amorphous In-Ga-Zn oxide (In:Ga:Zn = 3:2:1), O atom (neighbours Ga at 1.83 Å (which has 4 O), Zn at 2.00 Å (5 O), In at 2.38 Å (6 O), In at 2.38 Å (5 O); 2.33 Å from the defect) at an O vacancy (charge +2; the missing O was bonded to 1 In, 1 Ga and 2 Zn; nearest metals Ga at 2.3 Å, Zn at 2.3 Å, Zn at 2.5 Å, In at 2.6 Å and Zn at 3.1 Å)
functional: r2SCAN with a full core hole
remark: such values missed their lab check; a learned potential made the glass
shift in the O K-edge absorption threshold with respect to the same atom without the defect: 0.08 eV
defect-induced shift of the same atom's O K-edge absorption centroid: -0.34 eV